DFT results

crystal	case	functional	remark	result
a-HfO$_{2}$ slab with 6.7 surface OH per nm²	reaction O-H* + Hf(NMe2)4 → O-Hf(NMe2)3* + HNMe2 (Hf(NMe2)4 = tetrakis(dimethylamido)hafnium) at a full inhibitor layer of benzoic acid (bound by PhCOOH + OH* → C7H5O2* + H2O; 5.0 per nm²), less one molecule per cell,, 1.19 nm² supercell, gas pressure 10 Pa	transition-state theory on r²SCAN+rVV10	not checked against measurements; a higher saddle may lie on the way; a surface atom is drawn up, over an unknown barrier; an unconfirmed saddle; one patch of a glass that a learned potential made; the inhibitors move aside, over an unknown barrier; with estimated vibrations	log10 of the prefactor of the reaction from the adsorbed state in s⁻¹ (250 °C) 9.9; log10 of the rate constant of the reaction from the adsorbed state in s⁻¹ (250 °C) -15.1
a-SiO$_{2}$ slab with 4.1 surface OH per nm²	reaction O-H* + Mo(MeCp)(CO)2(NO) → O-Mo(CO)2(NO)* + MeCpH (Mo(MeCp)(CO)2(NO) = dicarbonyl(methylcyclopentadienyl)(nitrosyl)molybdenum) at a full inhibitor layer of bis(dimethylamino)dimethylsilane (bound by SiMe2(NMe2)2 + H* → SiC4H12N* + C2H7N; 2.1 per nm²), 1.45 nm² supercell, gas pressure 10 Pa	transition-state theory on r²SCAN+rVV10	not checked against measurements; from a constrained structure, not a true saddle; one patch of a glass that a learned potential made; the slab has a lower form; with estimated vibrations	Arrhenius activation energy of the reaction from the adsorbed state (250 °C) 1.74 eV; log10 of the prefactor of the reaction from the adsorbed state in s⁻¹ (250 °C) 12.8; log10 of the rate constant of the reaction from the adsorbed state in s⁻¹ (250 °C) -3.9; log10 of the reverse rate constant in s⁻¹ (250 °C) 4.1; log10 of the reaction probability per collision (250 °C) -15.5
bare Cu(111)	dicarbonyl(cyclopentadienyl)cobalt adsorbed on a full inhibitor layer of acetic acid (bound by AcOH → C2H3O2* + ½ H2; 6.7 per nm²), less one molecule per cell,, 1.48 nm² cell, gas at 10 Pa	transition-state theory on rev-vdW-DF2//r²SCAN+rVV10	not checked against measurements; with estimated vibrations	log10 of the equilibrium fractional coverage by the intact molecule, ignoring reactions (250 °C) -8.8
clean TiN(100)	SiH3(NSi2H6) adsorbed on a full inhibitor layer of butanethiol (bound by BuSH → C4H9S* + ½ H2; 5.6 per nm²), less one molecule per cell,, simulation cell cross-section 1.78 nm²	r²SCAN+rVV10	its electronic state is in doubt; the reference layer relaxed to a lower form	shortest distance from the molecule's Si to an inhibitor's H 3.00 Å; height of the precursor's Si above the undisturbed layer's top heavy atom 3.0 Å; net Bader charge of the adsorbed molecule 0.01 e
a-Si$_{3}$N$_{4}$ with 4.3 NH$_{2}$/nm² and 4.3 NH/nm²	bis(1-dimethylamino-2-propoxo)copper adsorbed, simulation cell cross-section 2.33 nm²	HSE06-D3(BJ)//r²SCAN+rVV10	not checked against measurements; one patch of a glass that a learned potential made; the slab has a lower form	molecular adsorption energy (negative if bound) -1.47 eV
bare Ru(0001)	reaction C4H10N* + H2 → BuNH2 + H* at a full inhibitor layer of butylamine (bound by BuNH2 → C4H10N* + ½ H2; 2.5 per nm²), 1.57 nm² cell, gas at 10 Pa	transition-state theory on rev-vdW-DF2//r²SCAN+rVV10	r2SCAN+rVV10 missed its lab check on layers' densities and losses; a lower path may exist	log10 of the reverse rate constant in s⁻¹ (250 °C) 1.5; log10 of the reaction probability per collision (250 °C) -4.5
clean W(110) surface	tris(acetylacetonato)ruthenium adsorbed, 1.48 nm² supercell, gas pressure 10 Pa	transition-state theory on rev-vdW-DF2//r²SCAN+rVV10	this method missed its lab check on desorption; crowded by its periodic images; the adsorbed molecule has a nearly broken bond	log10 of the equilibrium fractional coverage by the intact molecule, ignoring reactions (250 °C) 0.0
amorphous MoO$_{3}$ with an OH density of 4.1 nm⁻², as a model of native Mo oxide	reaction Ru(tmm)(CO)3 → Ru(tmm)(CO)2* + CO (Ru(tmm)(CO)3 = tricarbonyl(trimethylenemethane)ruthenium) at a full inhibitor layer of aniline (bound by aniline + OH* → C6H6N* + H2O; 2.7 per nm²), less one molecule per cell,, 1.46 nm² supercell, gas pressure 10 Pa	transition-state theory on r²SCAN+rVV10	not checked against measurements; a structure isn't fully relaxed; from a constrained structure, not a true saddle; one patch of a glass that a learned potential made; with estimated vibrations	log10 of the net rate per site in s⁻¹, ignoring competing reactions (150 °C) -13.0; log10 of the net rate per site in s⁻¹, ignoring competing reactions (250 °C) -10.4; log10 of the net rate per site in s⁻¹, ignoring competing reactions (350 °C) -8.7
Mo(110) + (2×1)-O(3-fold hollow) at θ = 1/2	reaction Hf(NMe2)4 → HfC6H18N3* + C2H6N* (Hf(NMe2)4 = tetrakis(dimethylamido)hafnium) at a full inhibitor layer of butanethiol (bound by BuSH → C4H9S* + ½ H2; 5.0 per nm²), less one molecule per cell,, simulation cell cross-section 1.82 nm²	r²SCAN+rVV10	not checked against measurements; from a constrained structure, not a true saddle; the inhibitors move aside, over an unknown barrier; the reference layer relaxed to a lower form	transition-state energy (relative to the separated reactants) 2.24 eV; activation barrier (from the adsorbed state) 2.96 eV
a-Al$_{2}$O$_{3}$ slab with 7.2 surface OH per nm²	bis(acetylacetonato)dioxomolybdenum adsorbed on a full inhibitor layer of acetylacetone (enol) (bound by Hacac + OH* → C5H7O2* + H2O; 3.6 per nm²), less one molecule per cell,, simulation cell cross-section 1.11 nm²	transition-state theory on optB88-vdW//r²SCAN+rVV10	not checked against measurements; crowded by its periodic images; one patch of a glass that a learned potential made; the slab has a lower form; with estimated vibrations	Arrhenius activation energy of molecular desorption (250 °C) 1.28 eV; log10 of the rate constant of molecular desorption in s⁻¹ (150 °C) 3.3; log10 of the rate constant of molecular desorption in s⁻¹ (250 °C) 6.3; log10 of the rate constant of molecular desorption in s⁻¹ (350 °C) 8.2
native oxide of Co metal (wurtzite CoO(0001) model, 5.7 bridging OH groups per nm²)	reaction C2H5O* → C2H4 + OH* at a full inhibitor layer of ethanol (bound by EtOH + OH* → C2H5O* + H2O; 5.7 per nm²), simulation cell cross-section 1.40 nm²	transition-state theory on HSE06-D3(BJ)//r²SCAN+rVV10	r2SCAN+rVV10 missed its lab check on layers' densities and losses; the initial surface has a lower form; the reference surface relaxed to a lower form; with estimated vibrations	log10 of the rate constant of the forward reaction in s⁻¹ (250 °C) -5.1
clean distorted cubic-phase TaN(100)	reaction pyridine → C5H4N* + H* (by C-H scission, on the surface's metal atoms), 1.54 nm² supercell, gas pressure 10 Pa	transition-state theory on r²SCAN+rVV10	this method missed its lab check on sticking probabilities; a structure isn't fully relaxed; its electronic state is in doubt; the ideal slab's distortion is peculiar to this cell	log10 of the reverse rate constant in s⁻¹ (250 °C) 0.4